compound; space group; functional; result
Fe13 O32 V8; C2/m, No. 12; r2SCAN; "density 4.77 g/cm³; energy above competing phases 27 meV/atom; cohesive energy 5.62 eV/atom; states at Fermi level 0.29 per eV per atom"
O8 Rh3 Ru1; Immm, No. 71; r2SCAN; volume 10 Å³ per atom
MnFeCo; P-3m1; r2SCAN; net moment 0.0 μB per atom
Al1 As1 O4 Sn1; P2_1/m, No. 11; r²SCAN+rVV10; calculated least direct gap 2.22 eV